Calculated properties

Formula & Space group & Case & experiment & Method & Remark & Result \\
\hline
Pb$_{3}$SnS$_{4}$ & P$\bar{1}$ & Pb$_{Sn}$[0], 32-atom supercell, referenced to the pure elements & - & r2SCAN+SOC & doubtful: it includes the strain energy of another functional's geometry & energy of formation -0.34 eV \\
VB$_{3}$ & C2/m & v$_{V}$[0], 24-atom cell, V-rich growth conditions & - & vdW-DF3-opt1 & doubtful: it includes the strain energy of another functional's geometry & energy of formation 4.76 eV \\
Ba8Mg & I4/mmm & (101) surface, 9.0 Å film & - & BEEF-vdW & doubtful: it includes the strain energy of another functional's geometry & γ$_{surf}$ 0.37 J/m^2 \\
MgAg8Sn2 & C2/m & (110) surface, 7.9 Å film & - & r2SCAN & - & mean density of states in a window of roughly ±0.2 eV centred on E$_{F}$ 0.405 states/eV per atom \\
La3Cu4Al4 & I-42m & - & - & r2SCAN+rVV10 & - & mean density of states in a window of roughly ±0.4 eV centred on E$_{F}$ 0.532 states/eV per atom \\
KMnF3 & - & (100) film, about 9 Å thick & - & r2SCAN & not the ground state & VBM depth below vacuum 4.37 eV \\
IrRhSn & Pnma & - & - & PBEsol & - & polycrystalline transverse sound velocity 2.297 km/s; θ$_{D}$ from elastic constants 307.3 K \\
Al2CS & I-42d & Cl substituting for S, 1 in 10 & - & HSE06 & - & calculated widest band gap in the vicinity of the Fermi level 2.502 eV; calculated occupied-unoccupied gap 0.000 eV \\
Ti$_{2}$Ga$_{3}$ & P4/m & (110) facet, 8.8 Å thin film & - & PBEsol & - & γ$_{surf}$ 2.21 J/m^2 \\
CaPtN & P4$_{2}$/mmc & N$_{i}$[0], cell size N$_{atoms}$ = 24 & - & rSCAN & - & mean density of states in a window of roughly ±0.4 eV centred on E$_{F}$ 0.316 states/eV per atom \\
La$_{2}$Rh & - & (11$\bar{2}$0)-cut slab, thickness ~8 Å, Ce replacing the outermost La atoms & - & PBEsol & - & net spin moment 0.39 μ_B/atom \\
Ti$_{3}$AgAl$_{4}$ & P2/m & V$_{Ti}$[0] (next to 8 Al and 4 Ti), 32-atom supercell, referenced to the pure elements & - & SevenNet-0 (machine-learned potential) & - & energy of formation 1.78 eV \\
YNiP$_{2}$ & I$\bar{4}$m2 & (100) facet, 9.4 Å thin film & - & OFR2 & - & electron work function 3.87 eV \\
Ti$_{6}$CN & P$\bar{3}$1c & N$_{C}$[0], cell size N$_{atoms}$ = 48 & - & r2SCAN & doubtful: the average over energy may be far from the value at the Fermi level itself, and can even change the other way & mean density of states in a window of roughly ±0.4 eV centred on E$_{F}$ 0.816 states/eV per atom \\
HfZr$_{2}$S$_{3}$Se$_{3}$ & - & V$_{S}$[0] (next to 1 Hf and 2 Zr) in a sheet, cell size N$_{atoms}$ = 27 & - & HSE06 & - & VBM depth below vacuum 4.95 eV \\
NbMo$_{2}$SSe$_{5}$ & Cm & 2D slab, number of layers: 2 & - & rVV10 & - & cleavage energy E$_{cl}$ 0.51 J/m^2 \\
Co$_{2}$HfSi$_{2}$ & I4/mmm & - & - & HSE06 & - & mean density of states in a window of roughly ±0.4 eV centred on E$_{F}$ 0.287 states/eV per atom \\
MnCo$_{3}$ & R$\bar{3}$m & - & - & PBEsol & doubtful; without LO-TO splitting & highest optical phonon frequency at Γ 305 cm^-1 \\
Ga & Cmcm & (010) facet, 12.0 Å thin film & Ga (Cmce): mean surface energy = 0.767 J/m² (283 to 293 K) & HSE06 & doubtful: it includes the strain energy of another functional's geometry & γ$_{surf}$ 0.66 J/m^2 \\
HfP$_{2}$O$_{6}$F$_{2}$ & P$\bar{3}$m1 & - & - & r2SCAN+D3(BJ) & - & cell volume per atom 13.5 Å3/atom \\
Mg3Y3Hg3Tl2In & Imm2 & - & - & PET-MAD-S 1.6 (machine-learned potential) & - & cell volume per atom 23.7 Å3/atom \\
Ti$_{2}$RuPt$_{5}$ & Pbam & Pt$_{Ru}$[0], 32-atom supercell, referenced to the pure elements & - & OFR2 & doubtful: it includes the strain energy of another functional's geometry & energy of formation -0.58 eV \\
AgInSe$_{2}$ & R$\bar{3}$m & (11$\bar{2}$0) facet, 7.9 Å thin film & - & PET-OMat-S (machine-learned potential) & - & γ$_{surf}$ 0.09 J/m^2 \\
BaRhIrSn2 & I-4m2 & Sr substituting for Ba, 1 in 5 & - & HSE06 & - & mean density of states in a window of roughly ±0.4 eV centred on E$_{F}$ 0.288 states/eV per atom \\
HgPo & P3$_{1}$21 & (10$\bar{1}$0) facet, 5.3 Å thin film & - & r2SCAN & - & electron affinity 3.93 eV \\
L10 TaIr & - & H$_{i}$[0], cell size N$_{atoms}$ = 32 & - & r2SCAN+SOC & - & mean density of states in a window of roughly ±0.4 eV centred on E$_{F}$ 0.705 states/eV per atom \\
SrGa$_{2}$Si$_{2}$ & P$\bar{3}$m1 & (11$\bar{2}$0) facet, 8.4 Å thin film & - & MS-PBEl & - & electron affinity 3.04 eV \\
BaAlSiF & P4/nmm & - & - & PBEsol & - & lowest optical-branch frequency at the BZ center (negative for an imaginary mode) 82.13 cm^-1 \\
ε-W$_{2}$C & - & Na$_{W}$, 1 out of 18 & - & HSE06 & - & mean density of states in a window of roughly ±0.4 eV centred on E$_{F}$ 0.354 states/eV per atom \\
Zr$_{2}$Co$_{6}$B & Fm$\bar{3}$m & Zr$_{Co}$[0], cell size N$_{atoms}$ = 36 & - & HSE06 & - & mean density of states in a window of roughly ±0.4 eV centred on E$_{F}$ 0.254 states/eV per atom; near-E$_{F}$ spin polarization 5.67 %; total magnetic moment per cell 18.41 Bohr magnetons; largest local magnetic moment (spin contribution) 1.560 Bohr magnetons \\
Rb$_{2}$TeAt$_{6}$ & I4/m & (101) facet, 13.5 Å thin film & - & MS1 & - & VBM depth below vacuum 5.60 eV \\
LiFeAl$_{2}$O$_{6}$ & C2/m & (010) facet, 8.4 Å thin film & - & r2SCAN+rVV10 & not the ground state & calculated band gap 1.24 eV \\